First-principles data

Compound  System  Theory  Remark  Typical distance from each N atom to its closest N neighbor [Å]  Characteristic distance from N to its nearest B neighbour [Å]  Characteristic distance from N to its nearest Ti neighbour [Å]  Typical distance from each B atom to its closest B neighbor [Å]  Characteristic distance from B to its nearest Ti neighbour [Å]  Typical distance from each Ti atom to its closest Ti neighbor [Å]
a-Ti72B18N10  melt-quenched  GGA-PBEsol  a learned potential made the glass  3.23  3.06  2.01  1.82  2.24  2.65